Calculated properties

compound	space group	functional	result
Au$_4$Sn$_3$Bi	Cmmm, #65	r2SCAN	unscreened plasma energy of free electrons 8.61 eV; least unscreened plasma energy over polarisations 8.47 eV; lowest plasmon 10.01 eV; plasmonic quality −ε1/ε2 at 633 nm 1.2; sunlight absorbed by an opaque piece 14 %; daylight through a 10 nm film 15 %
BaMgPd	Cmcm, #63	r²SCAN+rVV10	unscreened plasma energy of free electrons 3.33 eV; least unscreened plasma energy over polarisations 2.67 eV; lowest plasmon 7.41 eV; plasmonic quality −ε1/ε2 at 633 nm 0.61; sunlight absorbed by an opaque piece 40 %; daylight through a 10 nm film 40 %
La$_7$Sn$_3$C$_2$	Cmmm, #65	r2SCAN	unscreened plasma energy of free electrons 1.91 eV; least unscreened plasma energy over polarisations 1.85 eV; lowest plasmon 11.93 eV; sunlight absorbed by an opaque piece 52 %; daylight through a 10 nm film 27 %; width of hyperbolic range 0.00 eV
Mg$_2$NiRhGe$_2$	Ibam, #72	r2SCAN	unscreened plasma energy of free electrons 4.14 eV; least unscreened plasma energy over polarisations 3.79 eV; lowest plasmon 16.73 eV; plasmonic quality −ε1/ε2 at 633 nm 0.08; sunlight absorbed by an opaque piece 42 %; daylight through a 10 nm film 34 %
HfTi$_2$S	Cmcm, #63	r2SCAN	unscreened plasma energy of free electrons 2.65 eV; least unscreened plasma energy over polarisations 2.48 eV; lowest plasmon 20.28 eV; sunlight absorbed by an opaque piece 44 %; daylight through a 10 nm film 23 %; width of hyperbolic range 0.00 eV
YMg4	I4/m	r2SCAN	unscreened plasma energy of free electrons 4.04 eV; least unscreened plasma energy over polarisations 3.85 eV; lowest plasmon 11.10 eV; plasmonic quality −ε1/ε2 at 633 nm 0.36; sunlight absorbed by an opaque piece 31 %; daylight through a 10 nm film 23 %
WRh$_4$Pt$_4$	P1, #1	r2SCAN	unscreened plasma energy of free electrons 3.85 eV; least unscreened plasma energy over polarisations 3.34 eV; plasmonic quality −ε1/ε2 at 633 nm 0.50; sunlight absorbed by an opaque piece 24 %; daylight through a 10 nm film 10 %; width of hyperbolic range 0.00 eV
Mg$_3$InGa$_2$	P4/mmm, #123	r2SCAN	unscreened plasma energy of free electrons 9.48 eV; least unscreened plasma energy over polarisations 8.88 eV; lowest plasmon 12.51 eV; plasmonic quality −ε1/ε2 at 633 nm 0.44; sunlight absorbed by an opaque piece 16 %; daylight through a 10 nm film 15 %